Q: What does HSE06 on r²SCAN geometries give for an In atom (bonded to 5 O; 2.74 Å from the defect) at interstitial H (charge -1; as a hydroxyl; nearest metals In at 2.7 Å, In at 2.8 Å, In at 2.8 Å, Ga at 2.8 Å and Ga at 2.9 Å) in low-density amorphous structure of InGaZnO4 at 4.75 grams per cubic centimetre (remark: such values missed their lab check, which had only other elements; a learned potential made the glass; it may ionize in a larger cell; metals trap two of the electrons, and in HSE06 such forms are almost never as stable as charge +1; includes a lasting rearrangement of the glass)?
A: The quadrupole coupling C_Q of ¹¹⁵In is -414 MHz.